DFT results

According to HSE06, C on N's site next to C on N's site in wurtzite AlN (P63mc) (charge +1, spin 1/2, about Cs symmetry, nucleus: N with 4 Al at 1.86 to 1.90 Å, 3.16 Å from the atom with the most spin, mean of 2 alike) (remark: this charge is never the stable one) has an a_iso(¹⁴N) of 4.52 MHz, a dipolar hyperfine coupling T of ¹⁴N (A∥ = A_iso + 2T) of 1.33 MHz, a ¹⁴N NQCC of -0.32 MHz, a η_EFG of 0.50, a net unpaired spin inside the atomic Voronoi polyhedron of 0.023 electrons and a spin-up minus spin-down s occupation in the atom's PAW sphere of 0.002 electrons.